We ran B2GP-PLYP-D3(BJ)//ωB97X-D3(BJ) on the gas-phase dissociative electron attachment e⁻ + HNsBu2 → CH3CH2CH(CH3)NHC(CH3)CH2CH3 + H⁻ (parent molecule: di-sec-butylamine) (remark: not checked against measurements) and found that its reaction threshold energy from thermochemistry at 0 K is 3.21 eV.

We ran r²SCAN-D4//ωB97X-D3(BJ) on dissociative attachment of a free electron to an isolated AuO molecule producing Au and O⁻ (remark: not checked against measurements; includes a large, rough spin-orbit shift) and found that its reaction threshold energy from thermochemistry at 0 K is 1.17 eV.